Calculated properties

Calculations on P2Se6Te in R3 with r²SCAN (remark: signs depend on the cell's orientation) yield a second-harmonic coefficient (d22) of -71.1 pm/V, a second-harmonic coefficient (d33) of 66.3 pm/V, a second-harmonic coefficient (d31) of 11.5 pm/V and a second-harmonic coefficient (d11) of 3.19 pm/V.

With r²SCAN+SOC, we obtain for CuIrS4Si in Imma (remark: The undoped crystal's own electrons and holes change the coefficient by 10 μV/K or more up to 10¹⁸ per cm³ at 900 K, and the second set's often at heavier doping and lower temperature too. Those values hang on the gap, and on giving electrons and holes the same relaxation time. r2SCAN usually makes a gap too narrow. HSE06 gives these bands a gap of 2.05 eV) a undoped Seebeck coefficient with scattering by density of states (900 K) of -755 μV/K.

Calculations on CsAgF3 in I4/mcm (at 300 K) with r²SCAN yield a median speed (heat carriers along the worst direction) of 1.2 km/s and a median lifetime (heat carriers along the worst direction) of 4.8 ps.

With HSE06+SOC, we obtain for n-type conduction in F6ScY in Fm-3m a Seebeck coefficient at 900 K (doping 1e+18 per cm³) of -845 μV/K, a Seebeck coefficient at 900 K (doping 1e+19 per cm³) of -647 μV/K, a Seebeck coefficient at 900 K (doping 1e+20 per cm³) of -448 μV/K and a Seebeck coefficient at 900 K (doping 1e+21 per cm³) of -250 μV/K.

Calculations on GaLiO8Rh4 in F-43m with r²SCAN yield a largest Pockels coefficient of 0.92 pm/V, a largest n3r of 15.4 pm/V, a largest n3r over the permittivity along the field of 1.54 pm/V and a refractive index of 2.561.

Calculations on N2SeZr2 in P6_3/mmc with r²SCAN yield a mean longitudinal polar phonon of 61 meV.

With r²SCAN+SOC, we obtain for n-type conduction in Mg6O8Sn in Fm-3m a highest power factor over relaxation time (300 K) of 2.5 ×10¹⁰ W/(m K² s), a highest power factor over relaxation time (600 K) of 6.9 ×10¹⁰ W/(m K² s) and a highest power factor over relaxation time (900 K) of 12 ×10¹⁰ W/(m K² s).

Calculations on the V 2p core level of A15 V3Pd in Pm-3n (reference: vanadium, in space group 229) with r²SCAN yield a binding energy from the Fermi level of 512.43 eV, a binding energy shift of 0.33 eV, an initial state part of the shift of 0.39 eV and a screening part of the shift of -0.05 eV.

With r²SCAN, we obtain for O4Pb2Ti in Pnma a formation energy of -2.1 eV/atom.

With r²SCAN+rVV10, we obtain for CdBeTe2 in Pna21 a rms displacement along one axis at 298 K (Cd) of 0.128 Å, a rms displacement along one axis at 298 K (Be) of 0.114 Å and a rms displacement along one axis at 298 K (Te) of 0.103 Å.

With r²SCAN, we obtain for La2PdCuGe4 in Amm2 a phonon-limited resistivity at 300 K of 51 μΩ cm.

With HSE06+SOC, we obtain for n-type conduction in MgMoO4·H2O in P-1 a Seebeck coefficient at 600 K (doping 1e+18 per cm³) of -774 μV/K, a Seebeck coefficient at 600 K (doping 1e+19 per cm³) of -576 μV/K, a Seebeck coefficient at 600 K (doping 1e+20 per cm³) of -378 μV/K and a Seebeck coefficient at 600 K (doping 1e+21 per cm³) of -186 μV/K.

Calculations on MoSeTe in R3m (temperature: 600 K) with r²SCAN+rVV10 yield a lattice thermal conductivity within one 100 nm grain (a) of 9.7 W/(m K), a lattice thermal conductivity within one 100 nm grain (b) of 9.7 W/(m K) and a lattice thermal conductivity within one 100 nm grain (c) of 0.60 W/(m K).

With r²SCAN+rVV10, we obtain for Hg2O4W in C2/c (temperature: 300 K) a frequency below which heat is carried (50%) of 33 cm-1 and a frequency below which heat is carried (90%) of 217 cm-1.

Calculations on CrFO4S in P-1 with r²SCAN+U and HSE06 yield a static dielectric constant of 6.

With r²SCAN and r²SCAN+rVV10, we obtain for AlBa2GeP in P2_1/m a static dielectric constant of 23.